First-principles data

single Sr atom on free-standing graphene with a six-atom vacancy (one ring removed) whose 6 edge atoms are substituted by O, at its final position after adsorption / r²SCAN+rVV10 (remark: the spin state depends on the k-mesh) / μ_Sr (Hirshfeld) 0.45 μ_B / total magnetic moment 0.79 μ_B